Computed values

| compound | case | functional | remark | C 1s XPS peak position on a binding-energy scale zeroed at the adsorbate-free surface's vacuum level and calibrated with one measured line [eV] |
|---|---|---|---|---|
| amorphous SiO₂ bearing 4.1 silicon-bound CH₃ groups per square nanometer | C atom (in a molecule with no bond to the surface; bonded to H and 2 C; one of 4 alike) of intact adsorbed benzotriazole, at a coverage of 0.69/nm² | PBEsol ΔSCF on r2SCAN+rVV10 geometries | its lab check passed, but had no case like this; one small patch, and a learned potential made the glass | 289.32 |